First-principles data

crystal & case & functional & remark & mean length of the bonds involved in the stretch [Å] \\
\hline
a-SiO₂ (4.1 OH/nm²) & band of the antisymmetric Si-O stretch of O bonded to two Si (one mode per cell) at the reacting site after the step O-H* + SiMe3(OEt) → O-SiMe3* + EtOH, cell area 1.5 nm² & rev-vdW-DF2 & one small patch, and a learned potential made the glass; the product may have lower forms & 1.649 \\
silicon (001) (clean, 2x1 reconstruction) & band of the antisymmetric Si-H stretch of SiH3 bonded to Ge (2 modes per cell) at the reacting site after the step SiH4(g) → SiH3* + H* (at neighbouring atoms of two dimers in one row (bare Ge and bare Ge)), cell area 2.4 nm² & GGA-PBEsol & the product may have lower forms & 1.497 \\